With r2SCAN, we obtain for orthorhombic Y$_{4}$PtSe$_{3}$ [Cmmm] a CIE 1976 lightness of 59, a CIE 1976 a* coordinate of -5, a b* (CIELAB color) of 2 and a chroma C* of 6.

Calculations on La4N2S [C2/m] with r2SCAN yield a CIE 1976 lightness of 55, a CIE 1976 a* coordinate of 12, a b* (CIELAB color) of 6 and a chroma C* of 14.